KNa3Ba2Sn2O8 (space group P1, no. 1) by LAK (remark: doubtful: it includes the strain energy of another functional's geometry) => energy of mixing ΔE_mix (reference states: K2BaSnO4 and Na2BaSnO4, both in space group C2/m) 14.24 meV per atom
KNaBaSnO4 (space group P-1) by PBE+D3(BJ) => energy of mixing ΔE_mix (reference states: K2BaSnO4 and Na2BaSnO4, both in space group C2/m) 16.80 meV per atom